Pt4BC (I4/mmm) by LDA (VWN) → average DOS within approximately ±0.2 eV of the Fermi level 0.314 states/eV per atom